Calculated properties

| Compound | Space group | System | Functional | Result |
|---|---|---|---|---|
| KNb3Cl8 | P3m1 | - | r²SCAN+rVV10 | energy of formation -1.66 eV/atom |
| NiTi2O6 | P42/mnm | - | r²SCAN+U | volume 9.9 Å³/atom |
| MnFe3Ga | P21/m | (011) surface | r²SCAN | surface energy 1.96 J/m2 |
| ordered Bi2Se1.5S1.5 | Pmc21 | - | r²SCAN+D4 | volume 26.8 Å³/atom |
| Tl2Pb2O3 | R-3m | - | HSE | calculated band gap 0.43 eV |
| KGd2H2S2 | R-3m | - | r²SCAN | volume 20.2 Å³/atom |
| Zr19C16As4 | R-3m | - | r²SCAN | density 6.65 g/cm³; energy above competing phases 51 meV/atom; cohesive energy 7.18 eV/atom; states at Fermi level 0.20 per eV per atom |
| CaYGaGeO6 | Pm | - | r²SCAN+rVV10 | volume 10.6 Å³/atom |
| Cs3BiO4 | Pnma | - | r²SCAN+rVV10 | net moment 0.00 μB/atom |
| Nb4Pt5Sn5 | I-4 | - | r²SCAN | density 10.67 g/cm³; energy above competing phases -92 meV/atom; cohesive energy 5.61 eV/atom |
| Pa2N3Te | P4/nmm | (001) slab | r²SCAN | work function 6.02 eV |
| Ni2Pt7 | Immm | - | r²SCAN | energy of formation -0.05 eV/atom |
| TbScBr3 | Pbam | - | r²SCAN+rVV10 | density 4.63 g/cm³; energy above competing phases 30 meV/atom |
| Ta3Co3GaSiAs | C2221 | - | DD-r²SCANH with spin-orbit coupling | calculated band gap 1.31 eV |
| BaMn(SO4)2 | P321 | - | r²SCAN+U | bulk modulus 32 GPa |
| Ta7SnO | I-4m2 | (213) slab | r²SCAN | surface energy 2.12 J/m2 |
| Rb2Ca7 | P-3m1 | - | HSE | calculated band gap 0.00 eV |
| La4Ge2N | I4/mmm | - | r²SCAN | shear modulus 33 GPa; Young's modulus 86 GPa |
| LiRh6In5 | C2/m | neutral V_{Li}, at the Li-rich extreme | r²SCAN | defect formation energy 2.30 eV |
| BaCu2TiS4 | P21/c | - | r²SCAN+rVV10 | energy of formation -1.37 eV/atom |
| KZn2H5 | Pnma | - | DD-r²SCANH with spin-orbit coupling | excess of the least direct gap over the band gap by DD-r2SCANH 0.00 eV |
| ferroelectric PbBi2Ta2O9 | - | - | r²SCAN | net moment 0.00 μB/atom |
| Y3Th5Co5Si9 | Amm2 | interstitial He | r²SCAN | binding energy of one added He atom -0.38 eV; volume that one added He atom takes up 1.7 Å³; change of the cell's net moment with one He atom added -1.37 μB |
| CuCd2GaTe4 | I-42m | - | r²SCAN+rVV10 | energy of formation -0.40 eV/atom |
| GaZr2SiTe2 | P-4m2 | - | r²SCAN | shear modulus 33 GPa; Young's modulus 78 GPa |
| La2Cu2Ge3 | Cmcm | - | r²SCAN | density 7.22 g/cm³; energy above competing phases 59 meV/atom; cohesive energy 4.58 eV/atom; states at Fermi level 0.20 per eV per atom |
| Mg2CrVN4 | P2/m | - | r²SCAN | net moment 0.00 μB/atom |
| Bi4W2TeO15 | P1 | - | r²SCAN+U | mass that the first step gives off as O2 0.5 % |
| V2Mo2O11 | C2/m | - | r²SCAN | volume 13.5 Å³/atom |
| Na4ZnWN4 | I222 | (001) slab | r²SCAN | surface energy 0.71 J/m2 |
| Ta7WSi16 | P222 | (311) surface, slab: large | RPBE | adsorption energy of H by RPBE -0.28 eV; adsorption energy of S by RPBE -1.60 eV; adsorption energy of H less that of S by RPBE 1.32 eV |
| LaBi2O4I | P4/mmm | - | r²SCAN | bulk modulus 66 GPa |